isolated O₂ molecule on free-standing 1L h-BN with a 4-atom pore formed by removing one N and its three nearest neighbours, whose 6 rim atoms are each bonded to one H / r²SCAN+rVV10 / ΔZPVE at the translocation transition state (free gas as reference): 0.045 eV